Simulation summary

Task: estimate the r²SCAN+rVV10 result for AgMgSn2Te4(100) in #10 (outermost layer a half-occupied layer of Sn, subsurface 2 Te).
Answer: surface energy 0.52 J m-2

Q: What does r²SCAN+rVV10 with HSE06 band edges give for a Mg_Ac center in Cs2Ac2ZrSe6 in #12?
A: The zero-phonon line for electron capture in charge state 0 is 1.62 eV, the reorganisation energy λ for electron capture by a centre of charge 0 is 0.92 eV, the average phonon energy for electron capture in charge state 0 is 19 meV, the lower limit of the Huang-Rhys parameter for electron capture at q = 0 is 47.9, the classical ΔEb for nonradiative electron capture at charge 0 is 0.13 eV and the photoluminescence peak energy for radiative recombination of a conduction-band electron with the defect in charge state 0 is 0.69 eV.

Task: estimate the DFT-r2SCAN result for thulium pentaphosphide(010) in #11 (outermost layer a half-occupied layer of TmP, subsurface P).
Answer: shift of the outer Tm atoms toward the vacuum, relative to the slab midplane -0.55 angstrom and shift of the outer P atoms toward the vacuum, relative to the slab midplane 0.26 angstrom

Task: estimate the DFT-r2SCAN result for stannite-type copper manganese tin selenide(110) (outermost layer 0.5 Se (out of Cu2Se2), subsurface MnSnSe2, from the bulk band edges).
Answer: electron affinity 5.24 eV

Q: What does r²SCAN+rVV10 give for electron self-trapping in HgCdTe2 in #115 (remark: no self-trapped carrier was found)?
A: The energy gain upon self-trapping is 0.00 eV.

Q: What does DFT-r2SCAN give for the (010) surface of U2Mo3Si4 in P21/c (ending in UMo over Si)?
A: The surface energy is 2.06 J m-2.

Q: What does DFT-r2SCAN give for the (Ga_Si–B_Si) defect complex in zinc-blende SiGe in #216 (ordered alloy) (remark: B_Si–Ga_Si(-2) can rearrange into a lower defect; B_Si(-1) can rearrange into a lower defect)?
A: The association energy for B_Si′ + Ga_Si′ -> (B_Si-Ga_Si)′′ (energy cost of separating the pair) is -0.27 eV.

Task: estimate the DD-RSH-CAM result for a Si_Ga center in chalcopyrite copper gallium diselenide (remark: further charges may be stable).
Answer: (+/0) defect level above the top of the valence band 2.00 eV and (+/0) defect level below the bottom of the conduction band 0.01 eV

Task: estimate the DFT-r2SCAN result for the dilute limit of Mn doping in ErCd3 in #63 (remark: it replaces Cd; with a chemical potential of -0.17 eV for the replaced atom).
Answer: enthalpy of solution from the pure element 0.49 eV

Task: estimate the DFT-r2SCAN result for Ta3Ga2(110) in #127 (outermost layer a half-occupied layer of Ta2Ga2, subsurface Ga).
Answer: E_vac − EF 4.46 eV

Task: estimate the r²SCAN+rVV10 with HSE06 band edges result for a Cl_O center in beta-lead(II) oxide in #57 (defect formation energy minimized over growth conditions).
Answer: formation energy at the VBM for charge state +1 -0.45 eV, formation energy at the VBM for charge state 0 2.50 eV and formation energy at the VBM for charge state -1 5.58 eV

Q: What does DFT-r2SCAN give for SmRhIn(0001) in #189 (outermost layer Sm3Rh, subsurface Rh2In3)?
A: The E_vac − EF is 3.06 eV.